Simulation summary

compound	space group	system	expt.	theory	remark	result
V2NbMoTe8	Pmm2	Hf substituting for V (site 1 of 2), 1 in 4	-	SCAN+rVV10	-	average DOS within approximately ±0.4 eV of the Fermi level 0.474 states/eV per atom; spin polarization near the Fermi level 9.87 %; total spin magnetic moment of the cell 5.217 μ_B; largest atomic spin magnetic moment 1.574 μ_B
TaHf2S2Se4	P3m1, trigonal	neutral vacant S site (next to 3 Ta), 36-atom cell, from the pure elements	-	rVV10	-	formation energy E_f 2.79 eV
VTl2F6	Fm-3m, cubic	-	-	SCAN+rVV10	-	magnetic moment 0.11 Bohr magnetons per atom
Ti3NbO8	Immm, orthorhombic	-	-	PBEsol+DMFT	-	long-time d-shell moment in the paramagnet (maximum over sites) 0.061 μ_B; maximum short-time (τ = 0) d-shell moment 1.137 μ_B
(010)-oriented Cd2MgS3 surface	Cmc21, orthorhombic	3.5 Å film	-	GGA-PBEsol	-	electron affinity χ 3.47 eV
(001)-oriented InCo2Y surface	Pmma, orthorhombic	14.1 Å film	-	GGA-PBEsol	-	magnetic moment 0.52 Bohr magnetons per atom
ZrScS	P4/nmm, tetragonal	-	-	MACE-MPA-0 (machine-learned potential)	-	incompressibility 86 GPa
ZnPd2Fe	-	(110) film, about 8 Å thick, with In for the outermost Zn	-	vdW-DF-cx	-	magnetic moment 0.83 Bohr magnetons per atom
AlRh7Ni6Ag2	I-42m	-	-	r²SCAN	doubtful: it includes the strain energy of another functional's geometry	ΔH_mix relative to Al4Ni3Ag (P-4m2) and Rh4Ni3Ag (P-4m2) -88.24 meV atom⁻¹
diarsenic triselenide	C2/m, monoclinic	-	As2Se3 (amorphous): optical gap 1.8 eV (approximate)	rev-vdW-DF2	-	computed VBM–CBM gap 0.52 eV
(11-20)-oriented Ga4InAs3Sb2 surface	R3m, rhombohedral	4.2 Å film	-	SG4	-	ionization potential (IP) 4.95 eV
GaCd4P7	P1, triclinic	middle pair	-	HSE	-	computed widest band gap in the vicinity of the Fermi level 0.687 eV; computed ε(lowest unoccupied) − ε(highest occupied) 0.687 eV; pair interaction energy E_int (negative values indicate attraction) -0.222 eV
Al6Ni5Pt	Pmmm, orthorhombic	neutral Pt antisite on the Al site (next to 6 Al and 8 Ni), 24-atom cell	-	optB86b-vdW	-	average DOS within approximately ±0.4 eV of the Fermi level 0.473 states/eV per atom
(110)-oriented FeFr3F6 surface	Fm-3m, cubic	10.1 Å film	-	GGA-PBEsol	-	electron affinity χ 3.70 eV
Pt4SSe2Te5	P3m1	-	-	HSE12s	-	average DOS within approximately ±0.4 eV of the Fermi level 0.273 states/eV per atom
MoW4Ta5	P4/mmm, tetragonal	Mn atom occupying a Ta lattice site (site 3 of 3), 1 in 20	-	r²SCAN	-	average DOS within approximately ±0.4 eV of the Fermi level 0.674 states/eV per atom
Sc4IrNiCu2	R-3m	neutral Cu vacancy, 32-atom cell	-	r²SCAN	-	average DOS within approximately ±0.4 eV of the Fermi level 0.649 states/eV per atom
NbZr2Hf2N5	C2, monoclinic	W atom occupying a Zr lattice site (site 1 of 2), 1 in 6	-	vdW-DF2	-	average DOS within approximately ±0.4 eV of the Fermi level 0.330 states/eV per atom
(100)-oriented GaPt2Sc2 surface	Immm, orthorhombic	4.2 Å film	-	MACE-MPA-0 (machine-learned potential)	-	surface energy 1.30 J/m^2
Pt5Zn3V	Imm2, orthorhombic	-	-	r²SCAN+rVV10	-	average DOS within approximately ±0.4 eV of the Fermi level 0.605 states/eV per atom
AuNi4Sc	F-43m, cubic	-	-	PBEsol+DMFT	-	computed VBM–CBM gap 0.00 eV
Ru2TaGe	-	(100) film, about 8 Å thick (on the ordered crystal's own axes)	-	GGA-PBEsol	-	WF 4.59 eV
Ag2HgGeTe2S2	C2	-	-	r²SCAN	-	density 6.106 g/cm³; average nearest-neighbor distance 2.480 angstrom; a-axis length 8.673 angstrom; lattice constant b 11.57 angstrom; unit-cell edge length c 6.027 angstrom; conventional unit-cell parameter β 133.4 degrees
LaMn2GeSi	I4mm	Cr substituting for Mn, 1 in 10	-	r²SCAN	-	average DOS within approximately ±0.4 eV of the Fermi level 0.527 states/eV per atom; spin polarization near the Fermi level -37.61 %; total spin magnetic moment of the cell 38.99 μ_B; largest atomic spin magnetic moment 3.937 μ_B
fluorite-type uranium dinitride	-	-	-	PET-OMat-S (machine-learned potential)	-	formation energy per atom -1.47 eV/atom
Sn3Ag2Se8	C2/m, monoclinic	-	-	PET-MAD-S 1.6 (machine-learned potential)	-	formation energy per atom -0.23 eV/atom
CuBaSi	P213, cubic	Cs atom occupying a Ba lattice site, 1 in 8	-	SOGGA11	doubtful: it includes the strain energy of another functional's geometry	substitution energy E_sub 2.58 eV
Zn2Y3Si4	C2/m, monoclinic	neutral Zn antisite on the Si site (next to 1 Si and 2 Zn), 27-atom cell, from the pure elements	-	vdW-DF	doubtful: it includes the strain energy of another functional's geometry	formation energy E_f 0.52 eV
GaNiPt4	Cmmm, orthorhombic	-	-	GGA-PBEsol	-	average DOS within approximately ±0.2 eV of the Fermi level 0.905 states/eV per atom; spin polarization near the Fermi level -14.87 %; largest atomic spin magnetic moment 0.366 μ_B
(001)-oriented distrontium silicate surface	Fddd, orthorhombic	6.4 Å film	-	HISS	-	ionization potential (IP) 7.43 eV
Al5InCaBa4	P-6m2, hexagonal	neutral In antisite on the Ca site, 44-atom cell, from the pure elements	-	GGA-PBEsol	-	formation energy E_f 0.46 eV
CaN6	Fddd, orthorhombic	Se atom occupying a N lattice site (3-fold site), 2.08% Se	-	SOGGA11	-	total spin magnetic moment of the cell 1 μ_B; largest atomic spin magnetic moment 0.265 μ_B